First-principles data

We ran rev-vdW-DF2 on conversion of the ring species cyclo[CCH2CH2CHCHCH2CH2CH]* to cyclo[CCCH2CH2CHCHCH2CH2]* with release of H* onto Ru(0001) and found that its r(C···H) of the scissile bond in the transition structure is 1.49 angstrom, its absolute value of the transition-state imaginary frequency, frozen slab is 750 1/cm, its net charge on the adsorbate at the saddle point (Bader partitioning) is -0.70 e and its ZPE(TS) − ZPE(reactant state) is -0.09 eV.
When the reaction cyclo[CCH2CH2CHCHCHCH2CH]* + O* → cyclo[CCCH2CH2CHCHCHCH2]* + OH* on Rh(211) is calculated with rev-vdW-DF2, the r(C···H) of the scissile bond in the transition structure is 1.37 angstrom, the r(H···O) of the newly forming bond in the transition structure is 1.35 angstrom, the absolute value of the transition-state imaginary frequency, frozen slab is 1571 1/cm, the net charge on the adsorbate at the saddle point (Bader partitioning) is -0.89 e and the ZPE(TS) − ZPE(reactant state) is -0.16 eV.
When CH3CH2OH* dissociation to CH2CH2OH* + H* on F/Mo(110) with 10.7 F atoms/nm² (1.12 nm² cell) is calculated with rev-vdW-DF2 (remark: the layer has a lower arrangement that the search missed; the layer rearranges into a higher form than its reference, and a lower one may exist), the r(C···H) of the scissile bond in the transition structure is 1.56 angstrom, the absolute value of the transition-state imaginary frequency, frozen slab is 1040 1/cm, the net charge on the adsorbate at the saddle point (Bader partitioning) is -0.22 e and the ZPE(TS) − ZPE(reactant state) is -0.17 eV.
When the elementary step N(CH3)3* + * → CH3N(CH2)CH3* + H* on Ir(111) is calculated with rev-vdW-DF2, the r(C···H) of the scissile bond in the transition structure is 1.43 angstrom, the absolute value of the transition-state imaginary frequency, frozen slab is 793 1/cm, the net charge on the adsorbate at the saddle point (Bader partitioning) is 0.21 e and the ZPE(TS) − ZPE(reactant state) is -0.15 eV.